First-principles data

Formula & Space group & System & Method & Computed minimum vertical band gap [eV] \\
\hline
Pb$_2$AlNbO$_6$ & P4/mmm, tetragonal & +1.5% isotropic strain within the (001) plane & DFT-LDA & 0.646 \\